| Formula | Symmetry | System | Theory | Remark | Result |
|---|---|---|---|---|---|
| Cd4SeTe3 | Cm | Cm order with 46% unlike pairs | LAK | doubtful: it includes the strain energy of another functional's geometry | energy per atom referenced to the Cm-ordered phase with 42% unlike pairs -2.769 meV atom⁻¹ |
| RuMnO4 | Cmmm | - | DFT (PBEsol) | doubtful | electronic density of states near the Fermi level (within about 0.2 eV) 0.514 states/eV per atom; spin polarization ratio near the Fermi energy 17.47 %; largest on-site spin moment 2.432 μB |
| In5AlSb6 | #156 | - | optB88-vdW | - | ΔEf -0.1 eV per atom |
| B2 NiMn | - | uniaxially strained by -1.5% along [111] | DFT-LDA | - | electronic density of states near the Fermi level (within about 0.2 eV) 0.730 states/eV per atom; Fermi velocity averaged over the Fermi surface 3.673 10⁵ m/s; spin polarization ratio near the Fermi energy -64.37 %; largest on-site spin moment 3.560 μB; uniaxial stress (tension positive) -4.719 GPa |